DFT results

compound; system; method; remark; BE(O 1s) relative to E_vac of the surface prior to adsorption (single-line experimental calibration) [eV]; O 1s BE shift from the substrate signal [eV]; initial-state term of ΔE_B(O 1s) relative to the substrate line [eV]; screening component of the substrate-referenced oxygen 1s binding-energy shift [eV]
α-cristobalite SiO2(101) surface with 4.9 single silanol groups per nm²; "surface O atom (bonded to Si, and to Si of the adsorbate; level with the adsorbate-free surface's top heavy atom) beside the adsorbed product of the step O-H* + SiMe3(NEt2) → O-SiMe2(NEt2)* + CH4, adsorption density 0.61 nm⁻²"; r2SCAN ΔSCF on r2SCAN+rVV10 geometries; "its lab check passed, but had no case like this; the product may have lower forms"; 537.59; -0.38; -0.28; -0.10